Calculated properties

[SevenNet-0 (machine-learned potential)] Ca2Li2SeTeF2 in P4mm: shear modulus (VRH average) = 20.28 GPa, VRH Young's modulus = 52.97 GPa, elastic stiffness c11 = 80.00 GPa, elastic stiffness c12 = 26.36 GPa, elastic stiffness c13 = 31.16 GPa, elastic stiffness c33 = 72.17 GPa